DFT results

With RPBE-D3(0) on r²SCAN+rVV10 geometries, we obtain for a single Kr atom on freestanding graphene with a pore formed by removing one C₆ ring and replacing the 6 edge atoms with N (remark: r2SCAN+rVV10 missed its lab check on the few such cases measured) a physical adsorption energy (negative = energetically favorable) of -0.150 eV. With r²SCAN+rVV10, we obtain for monoclinic P21/c ZrO₂ with 6.25% cation-site Nd doping and 1.56% of O sites vacant for charge compensation (coherent with the (001) plane of the polar phase at +2% biaxial strain, in its own most stable orientation, one SQS supercell (Zr₃₀Nd₂O₆₃)) an average transverse effective charge Z*_T of Nd of 4.17 e, an average transverse effective charge Z*_T of Zr of 5.28 e and an average transverse effective charge Z*_T of O of -2.64 e. With HSE, we obtain for a complex of hydrogen in an interstitial position and a fluorine substitutional on oxygen in quartz (silica) in P3₂21 (charge -1, spin 1/2, about C1 symmetry, nucleus: Si with 3 O at 1.64 to 1.66 Å, 1 H at 1.82 Å and 1 Si at 2.58 Å, with the most spin) (remark: this charge is never the stable one) a site spin magnetisation (Voronoi-cell integration) of 0.399 electrons, an atomic s spin population ρ_s (PAW sphere) of 0.083 electrons, an atomic p spin population ρ_p (PAW sphere) of 0.099 electrons and a d contribution to the site's PAW-sphere spin magnetisation of 0.021 electrons. Calculations on the aqueous cleavage of the Ge-H bond of Ge(SiH3)2F-H (a cluster model of SiGe) by F⁻ (3 further explicit waters, etchant at 1 mol/L, associative path) with r²SCAN-D4/SMD//B3LYP-D4 (remark: this method missed its lab check; ωB97M-V's barriers for Ge and SiGe are far above those from measured etch rates) yield a Gibbs free energy barrier at 25 °C (largest rise from the reactants or any preceding minimum) of 126.4 kJ/mol and a base-10 logarithm of the per-bond Eyring rate in s⁻¹ at 25 °C and an etchant concentration of 1 mol L⁻¹ of -9.4.